DFT results

crystal & symmetry & case & theory & remark & result \\
\hline
olivine-type Ca$_2$GeO$_4$ & - & Al on the Ge site (AlGe) & r²SCAN with HSE06 band edges & further charges may be stable & emission FWHM at 300 K for electron capture in charge state 0 0.71 eV \\
cubic Sc$_2$O$_3$ & No. 206 & Mg on the Sc site neighboring a missing Sc atom (MgSc–VSc) & DFT-r2SCAN & Mg_Sc–v_Sc(+1) can rearrange into a lower defect; the host may rearrange around Mg_Sc–v_Sc(+1) & donor level (+/0) above E$_v$ 0.20 eV \\
CdIn$_4$As$_4$S & No. 160 & As-on-S antisite defect (AsS) & DFT-HSE06 & - & acceptor level (0/-) above E$_v$ 0.04 eV; acceptor level (0/-) below E$_c$ 0.44 eV \\
monoclinic Ga$_2$O$_3$ & - & N interstitial ($\mathrm{N_{i}}$), defect formation energy minimized over growth conditions & r²SCAN with HSE06 band edges & further charges may be stable & defect formation energy at mid-gap 5.64 eV \\